Computed values

| Crystal | Symmetry | System | Theory | Remark | Result |
|---|---|---|---|---|---|
| ordered In0.2Ga0.8P0.4As0.6 | Imm2, no. 44 | - | LDA | - | hole mass (harmonic mean over directions) 0.088 m_e |
| MgLi2I4 | Imma, no. 74 | - | r2SCAN | doubtful | hole mass (harmonic mean over directions) 0.883 m_e |
| cadmium diphosphide (CdP2) | Pna21, no. 33 | 4 GPa | TASK | - | hole mass (harmonic mean over directions) 0.530 m_e |
| Rb2CaSe2O8 | R-3m | -1.5% biaxial strain in the (0001) plane | GLLB-SC | - | hole mass (harmonic mean over directions) 4.272 m_e |
| C4H5BrAtN3 | P-1, no. 2 | - | rev-vdW-DF2 | doubtful | hole mass (harmonic mean over directions) 4.273 m_e |
| C10H6Tl2F4N4 | C2/m | at 1 GPa | HSE06+D3(BJ) | doubtful | hole mass (harmonic mean over directions) 2.359 m_e |
| C10H14O4Pt | P-1, no. 2 | 1.5 GPa | TASK | doubtful | hole mass (harmonic mean over directions) 2.174 m_e |
| Cd2MgZn3S6 | Pm | - | r2SCAN | - | hole mass (harmonic mean over directions) 0.536 m_e |
| O1-nickel dioxide | P-3m1, no. 164 | ε = +3% along [0001], all other strain components zero | optB86b-vdW | doubtful: it relaxed to a cell whose proportions differ from the given one's by over 8% | hole mass (harmonic mean over directions) 3.479 m_e; energy relative to the unstrained cell 0.573 meV/atom; uniaxial stress, positive in tension 1.068 GPa |
| C7H7NO2S4 | P21/c, no. 14 | - | rMS-RPBEl | doubtful | hole mass (harmonic mean over directions) 4.945 m_e |
| C7H5Br2NO2 | P-1, no. 2 | uniaxially strained by +2% along [010] | rVV10 | - | hole mass (harmonic mean over directions) 2.782 m_e; energy relative to the unstrained cell 0.441 meV/atom; uniaxial stress, positive in tension 0.542 GPa |
| Ba2PbS3 | P-3m1 | - | r2SCAN | doubtful | hole mass (harmonic mean over directions) 0.558 m_e |
| AgCuSc2O4 | C2/m, no. 12 | - | r2SCAN | - | hole mass (harmonic mean over directions) 1.365 m_e |
| C5H5NO3 | P-1, no. 2 | - | rVV10 | doubtful | hole mass (harmonic mean over directions) 4.888 m_e |
| BiSr2AsO2Te3 | Cm, no. 8 | constrained to the Sr2BiSbO2Te3 lattice | r2SCAN | - | hole mass (harmonic mean over directions) 0.261 m_e |
| t-hafnium oxide | - | uniaxially strained by +1.6% along [110] | GLLB-SC | doubtful | hole mass (harmonic mean over directions) 1.825 m_e |
| HfSSe | P63mc, no. 186 | - | rev-vdW-DF2 | - | hole mass (harmonic mean over directions) 0.303 m_e; shear modulus (Hill average) 22.22 GPa; Young's modulus (Hill average) 55.23 GPa; elastic constant C11 128.9 GPa; elastic constant C12 26.35 GPa |
| α-carbon tetrafluoride | C2/c, no. 15 | - | rev-vdW-DF2 | doubtful | hole mass (harmonic mean over directions) 7.859 m_e |
| CsK2Au3Sb2 | R-3m | - | r2SCAN | - | hole mass (harmonic mean over directions) 0.388 m_e; median energy of the optical transitions 3.046 eV |
| C4H8N3O4As | P1, no. 1 | - | LDA | doubtful | hole mass (harmonic mean over directions) 4.914 m_e |
| La2Te2HF | P-6m2 | - | LDA | - | hole mass (harmonic mean over directions) 0.715 m_e; shear modulus (Hill average) 46.96 GPa; Young's modulus (Hill average) 117.1 GPa; elastic constant C11 142.2 GPa; elastic constant C12 54.74 GPa |
| Rb2NaLaF6 | I4/m | - | HSE06 | doubtful | hole mass (harmonic mean over directions) 6.886 m_e |
| BiTiBaNaO6 | F-43m, no. 216 | biaxially strained by +1% in the (001) plane | BLYP | doubtful | hole mass (harmonic mean over directions) 1.399 m_e |
| C14H18Ag2Cl4N2 | C2/m | +3% biaxial strain in the (001) plane, other dimensions held | rVV10 | doubtful | hole mass (harmonic mean over directions) 3.118 m_e |
| C2H9N4O4P | Cc, no. 9 | 1 GPa | HSE06+D3 | doubtful | hole mass (harmonic mean over directions) 4.576 m_e |
| PbZrSn2O6 | P4mm, no. 99 | - | mTASK | doubtful | hole mass (harmonic mean over directions) 0.824 m_e |
| MgLaLuO4 | Aem2 | at 6 GPa | PBEsol | doubtful | hole mass (harmonic mean over directions) 1.771 m_e |
| B4N3P | Amm2, no. 38 | - | r2SCAN | - | hole mass (harmonic mean over directions) 0.289 m_e |
| C2I4O2Pt2 | C2/c, no. 15 | biaxially strained by -1.5% in the (001) plane | rVV10 | doubtful | hole mass (harmonic mean over directions) 1.955 m_e |
| ordered In0.5Ga0.5P | P3m1, no. 156 | biaxially strained by +1.5% in the (0001) plane | r2SCAN | - | hole mass (harmonic mean over directions) 0.257 m_e; energy relative to the unstrained cell 4.942 meV/atom; mean in-plane stress, positive in tension 2.343 GPa |
| CF3I | Cmce | at 1.5 GPa | rVV10 | - | hole mass (harmonic mean over directions) 1.337 m_e |
| germanium dioxide (GeO2) | I41/amd, no. 141 | - | r²SCAN+SOC | doubtful | hole mass (harmonic mean over directions) 1.967 m_e |